Simulation summary

A sheet of Bi2O2ClBr [P4mm] (1 layer) was studied in HSE06@PBE, where its calculated smallest direct gap equals 4.211 eV.
Within r2SCAN, a neutral Al monovacancy in LaTi2AlO6 [Pmc21] (40-atom supercell, elemental reference states) is found to have a formation energy of -0.82 eV.
The (100) surface of RbIO2F2 [Pca21] (4.2 Å film) was studied in SevenNet-0 (machine-learned potential), where its surface energy equals 0.13 J/m².
Within PBEsol+DMFT, VCo2B4 [Immm] is found to have a calculated band gap of 0.00 eV.
Within HSE06, a (001) film of Mg2Zr2Zn (about 10 Å thick (on the ordered crystal's own axes), with Hg for the outermost Mg) is found to have a density of states within about 0.2 eV of the Fermi level of 0.505 states/eV per atom.
Within HSE06, a neutral Cu interstitial in Cs2NaInH6 [Fm-3m] (40-atom cell) is found to have a calculated widest gap near the Fermi level of 1.649 eV and a calculated gap between filled and empty levels of 0.000 eV.
Within r2SCAN, a neutral Cu monovacancy in theta-Al2Cu [I4/mcm] (24-atom supercell) is found to have a mean outward shift of the defect site's first shell of neighbours of -0.049 Å and a largest shift of a host atom of 0.090 Å.
A neutral In vacancy (site 2 of 2) in Mg5In4Ga [P4/mmm] (40-atom cell) was studied in PBEsol (remark: doubtful), where its density of states within about 0.4 eV of the Fermi level equals 0.390 states/eV per atom.
InSn3 [P-6m2] was studied in MS1, where its calculated band gap equals 0.00 eV.
MgAg2SiS4 [I-42m] was studied in mTASK, where its hole mass (harmonic mean over directions) equals 1.238 m_e.
NbRuCu4 [F-43m] was studied in HSE06, where its bulk modulus equals 197 GPa.
ordered Sr0.5Ca1.5GeO4 [Amm2] was studied in vdW-DF3-opt2 (remark: doubtful: it includes the strain energy of another functional's geometry), where its energy of mixing from Ca2GeO4 and Sr2GeO4 in the I4/mmm structure equals 9.348 meV/atom.
Within DSH, a Ge-for-W substitution in 2H-tungsten diselenide [P63/mmc] (1/18 substitution) (remark: doubtful) is found to have a calculated widest gap near the Fermi level of 0.642 eV and a calculated gap between filled and empty levels of 0.642 eV. Measurements on undoped WSe2 (P63/mmc) find a band gap of 1.2 eV (indirect).
A W-for-Cr substitution (site 1 of 2) in AgBiCr2O8 [I-4] (1/8 substitution) was studied in HSE06 (remark: doubtful: it includes the strain energy of another functional's geometry), where its substitution energy equals -3.06 eV.
LiLa2ReO6 (010) [P21/c] (11.3 Å slab) was studied in r2SCAN+rVV10 (remark: doubtful: it includes the strain energy of another functional's geometry), where its surface energy equals 1.39 J/m².
NbV6Mo2 (001) [C2/m] (8.7 Å slab) was studied in PBEsol, where its surface energy equals 3.02 J/m².
Fe4Co3PtNi2 [Amm2] was studied in r2SCAN, where its density of states within about 0.2 eV of the Fermi level equals 0.756 states/eV per atom, its spin polarisation near the Fermi level equals -67.88 % and its largest spin moment on one atom equals 3.000 μB.
A Zr-for-Hf substitution in Hf2GaN [R-3m] (1/14 substitution) was studied in PBEsol, where its substitution energy equals -0.17 eV.
Rh2Ga2Ge (10-10) [P-3m1] (10.7 Å slab) was studied in PBEsol, where its density of states within about 0.2 eV of the Fermi level equals 0.543 states/eV per atom.
silicon carbide (SiC) [P3m1] was studied in HISS, where its calculated widest gap near the Fermi level equals 3.159 eV and its calculated gap between filled and empty levels equals 3.159 eV. When SiC (4H, P63mc) is measured, the band gap is 3.3 eV (approximate).
Within r2SCAN, Ag substituting for Cu in VAu6Cu [Pmmm] (1 in 4) is found to have a substitution energy of -0.21 eV.
chalcopyrite CdSiAs2 [I-42d] was studied in LDA, where its calculated widest gap near the Fermi level equals 0.414 eV and its calculated gap between filled and empty levels equals 0.414 eV. In experiments on it, the band gap is 1.52 eV.
Within r2SCAN, the (11-20) surface of MgHg3S3Se [R3m] (8.3 Å film) is found to have an ionization potential of 5.91 eV.
Cu2Al2S3Se [C2] was studied in PBEsol, where its calculated widest gap near the Fermi level equals 1.490 eV and its calculated gap between filled and empty levels equals 1.490 eV.